[RPBE on rescaled r²SCAN geometries] gold in Fm3̄m, freestanding 1.19-nm-thick (111)-oriented thin film, 5-atomic-layer slab, ordered O adsorption on the top side at a coverage of 6.8 × 10¹⁴ atoms/cm² (remark: not checked against measurements; partly reconstructed from the ideal cut): adsorption energy per O atom (against ½ O2, negative if bound, without zero-point energy) = 0.45 eV
[r2SCAN meta-GGA] PtAl in P2₁3, freestanding 1.22-nm-thick (100)-oriented thin film, 10 atomic layers thick, Al/Pt termination on both sides, each cut 0.92 Å above the adjacent Al/Pt layer, ordered O adsorption on the top side at a coverage of 4.2 atoms/nm² (remark: not checked against measurements): adsorption energy per O atom (against ½ O2, negative if bound, without zero-point energy) = -2.81 eV
[RPBE on rescaled r²SCAN geometries] Al3Sc in Pm-3m, free-standing 1.3 nm thick (110) film, 9 atomic layers, both faces Al-terminated, with 4.2 O atoms/nm² adsorbed in an ordered layer on the top face (remark: not checked against measurements): adsorption energy per O atom (against ½ O2, negative if bound, without zero-point energy) = -3.84 eV
[RPBE on rescaled r²SCAN geometries] copper dialuminide in I4/mcm, freestanding 0.75-nm-thick (101)-oriented thin film, atomic layers: 12, termination: Al on Cu (both surfaces), as-cut outer layer spacing: 0.34 Å, adsorbate: O (ordered, top surface), coverage: 4.3 atoms/nm² (remark: not checked against measurements): adsorption energy per O atom (against ½ O2, negative if bound, without zero-point energy) = -3.45 eV
[RPBE on rescaled r²SCAN geometries] TaN in P-6m2, free-standing 1.3 nm thick (0001) film, 9 atomic layers, both faces Ta-terminated, with 6.7 O atoms/nm² adsorbed in an ordered layer on the top face (remark: not checked against measurements): adsorption energy per O atom (against ½ O2, negative if bound, without zero-point energy) = -5.05 eV